Calculated properties

| formula | space group | theory | conduction-band effective mass [m0] |
|---|---|---|---|
| InAsSe | Pnma | HSE06 with spin-orbit coupling where it matters, over all directions | 0.20 |
| Cd2SnGeP4 | I-4 | HSE06 with spin-orbit coupling where it matters, over all directions | 0.11 |